* rhombohedral lanthanum aluminium oxide, C in an interstitial position: DD-RSH-CAM (remark: r2SCAN misplaces the host's 4f levels; a lower state may be missing; the host's gap may be too wide; this method missed its lab check) (4+/2+) thermodynamic transition level above the valence band edge 3.50 eV, (4+/2+) thermodynamic transition level below the conduction band edge 2.92 eV, (2+/0) thermodynamic transition level above the valence band edge 3.89 eV, (2+/0) thermodynamic transition level below the conduction band edge 2.53 eV, (0/1-) thermodynamic transition level above the valence band edge 4.49 eV, (0/1-) thermodynamic transition level below the conduction band edge 1.93 eV
* HfO2 (Pca21), La on Hf's site, net spin 3 μB at charge +2 and 2 μB at charge +1: r2SCAN meta-GGA (remark: the same atoms are lower as another defect; the spin is unsure; one charge would lose its carrier to a band; the host itself traps this carrier about as well; this method missed its lab check) (2+/1+) thermodynamic transition level above the valence band edge -0.21 eV, (2+/1+) thermodynamic transition level below the conduction band edge 5.14 eV
* indium monophosphide, Nb atom occupying an In lattice site, in its lowest form at each charge: r2SCAN meta-GGA (2+/1+) thermodynamic transition level above the valence band edge 0.16 eV, pressure derivative of the (+2/+1) level position above the valence-band maximum -21 meV/GPa, pressure coefficient of EC − ε(+2/+1) 106 meV/GPa
* HfZrO4 (P21), Re on Hf's site, an ordered alloy: DD-RSH-CAM (remark: spin-orbit coupling matters here, and is left out; less sure for a partly filled d or f shell) (1+/0) thermodynamic transition level above the valence band edge 3.32 eV, (1+/0) thermodynamic transition level below the conduction band edge 3.40 eV, (0/1-) thermodynamic transition level above the valence band edge 5.10 eV, (0/1-) thermodynamic transition level below the conduction band edge 1.62 eV, (1-/3-) thermodynamic transition level above the valence band edge 5.52 eV, (1-/3-) thermodynamic transition level below the conduction band edge 1.20 eV
* interstitial O in amorphous In-Ga oxide (In:Ga = 2:1), at a site where it rests at charge 0 as a peroxide ion, with O bonded to Ga at 2.14 Å, In at 2.24 Å, In at 2.44 Å, and O bonded to Ga at 2.05 Å, In at 2.23 Å, In at 2.40 Å, In at 2.63 Å: r2SCAN meta-GGA (remark: a learned potential made the glass; not checked against measurements, and a related check on crystals missed; one site in one model) (0/2-) thermodynamic transition level above the valence band edge 0.43 eV
* stibnite diantimony trisulfide, O atom occupying a S lattice site, on the 4c site with 3 Sb neighbours at a mean 2.63 Å: r2SCAN+rVV10 with HSE06 band edges (remark: a lower state may be missing; a charge may not be stable) (0/2-) thermodynamic transition level above the valence band edge 1.59 eV, (0/2-) thermodynamic transition level below the conduction band edge 0.24 eV
* an extra Mg atom in amorphous CaMgSi2O6, mean over cells' lowest sites: PBEsol on r2SCAN geometries (remark: not checked against measurements; a learned potential made the glass) (2+/0) thermodynamic transition level above the valence band edge 3.10 eV
* hafnon (hafnium(IV) silicate), Sn atom occupying a Hf lattice site, net spin 1 μB at charge -1 and 0 μB at charge -2: r2SCAN meta-GGA (remark: one charge is never the lowest (negative U); this method missed its lab check) (1-/2-) thermodynamic transition level above the valence band edge 4.34 eV, (1-/2-) thermodynamic transition level below the conduction band edge 1.65 eV
* WO3 (P21/c), vanadium (V, which isn't a vacancy) on W's site: DD-RSH-CAM (remark: less sure for a partly filled d or f shell; this method missed its lab check) (3+/2+) thermodynamic transition level above the valence band edge 1.34 eV, (3+/2+) thermodynamic transition level below the conduction band edge 2.52 eV
* alpha-aluminum(III) oxide (R-3c), Ag in an interstitial position, net spin 1 μB at charge 0 and 0 μB at charge -1, in a metastable form at charge 0: r2SCAN meta-GGA (remark: one charge is never the lowest (negative U); this method missed its lab check) (0/1-) thermodynamic transition level above the valence band edge 5.51 eV, (0/1-) thermodynamic transition level below the conduction band edge 1.64 eV
* Zn4SeS3 (P-43m), Sn atom occupying a S lattice site, an ordered alloy: G0W0@r2SCAN + r2SCAN relaxation energies (remark: an unsure finite-size correction; the host's gap may be too narrow; not converged with the cell's size; not checked against measurements) (4+/2+) thermodynamic transition level above the valence band edge 0.64 eV
* zinc monoxide, S atom occupying an O lattice site next to an O monovacancy, net spin 0 μB at charge +2 and 1 μB at charge +1, in a metastable form at charge +1: DD-r2SCAN (remark: one charge is never the lowest (negative U)) (2+/1+) thermodynamic transition level above the valence band edge 2.44 eV, (2+/1+) thermodynamic transition level below the conduction band edge 0.91 eV